Computed values

Formula	Space group	System	Functional	Result
CsRbGa2S4	C2	(100) surface, 10.6 Å film	SevenNet-0+D3(BJ) (machine-learned potential)	surface formation energy 0.3 J/m2
trigonal SrMg₂N₂	#164	(112̄0)-oriented surface, 7.3 Å thick	WC	ionization energy 3.4 eV